DFT results

[r2SCAN] Sr3Pt8Sn (space group No. 160): real permittivity ε′ at 633 nm = 3.0, ε2 at 633 nm = 25
[r2SCAN] C14 Laves phase ErTc2: real permittivity ε′ at 633 nm = -8.6, ε2 at 633 nm = 29
[r2SCAN] cubic inverse Heusler Mn2RhGa: real permittivity ε′ at 633 nm = 3.2, ε2 at 633 nm = 15
[r2SCAN] Ag2AuGe (space group No. 15): real permittivity ε′ at 633 nm = -17, ε2 at 633 nm = 16
[r2SCAN] Sc3Rh7As4 (space group No. 12): real permittivity ε′ at 633 nm = 4.9, ε2 at 633 nm = 24
[r2SCAN] Zr4Ga2Al9Si (space group Pmmm): real permittivity ε′ at 633 nm = 8.0, ε2 at 633 nm = 32
[r2SCAN] SrNi2Ga5 (space group No. 71): real permittivity ε′ at 633 nm = -8.3, ε2 at 633 nm = 19
[r2SCAN] MgPd3Au2 (space group Cmmm): real permittivity ε′ at 633 nm = -7.2, ε2 at 633 nm = 17